First-principles data

AgCO2F2 (P21/c), (100) surface, another cut
functional: r2SCAN
surface energy γ: 0.14 J/m²

WRh3As5 (Pm, #6)
functional: r2SCAN+rVV10
average volume per atom: 16.7 Å³/atom

gallium monoxide (Pnnm, #58)
functional: r2SCAN+rVV10
calculated E_g: 2.14 eV

La2Pd17 (R-3m, #166)
functional: r2SCAN
bulk modulus B_0: 151 GPa

Ta(CN2)N (Pm, #6)
functional: r2SCAN+rVV10
calculated direct gap E_g^dir: 0.64 eV

Mg4Si (P4/nmm, #129)
functional: r2SCAN
net magnetic moment μ: 0.00 μ_B/atom

CuMnTeO6 (Pna2_1, #33)
functional: r2SCAN+U
maximum local magnetic moment: 2.60 μB
spontaneous magnetization: 0.00 T
energy of the lowest non-ferromagnetic order relative to the ferromagnetic state: -5 meV per magnetic atom

alpha-tin monosulfide (Pnma, #62)
functional: AFQMC on cohesion (with the RPA's size correction)
cohesive energy from auxiliary-field quantum Monte Carlo: 3.77 eV/atom
correlation share of E_coh: 54 %
measured: cohesive energy = 682 kJ/mol (heats of formation)

Cu3FeSc4O9 (P-6m2, #187)
functional: r2SCAN+U
mass density: 4.49 g/cm3
E_compound − E_competing phases: 16 meV per atom

LaW4O12 (Im-3m, #229)
functional: r2SCAN
mass density: 7.73 g/cm3
E_compound − E_competing phases: -1 meV per atom
cohesive energy: 6.66 eV/atom
N(E_F): 0.20 per eV per atom

Zn3Fe2In4Te12 (I-42m, #121)
functional: r2SCAN+rVV10
heat of formation: -0.35 eV/atom

CaMg7V6O14 (R-3, #148)
functional: r2SCAN+U
maximum local magnetic moment: 2.20 μB
spontaneous magnetization: 0.00 T
energy of the lowest non-ferromagnetic order relative to the ferromagnetic state: -218 meV per magnetic atom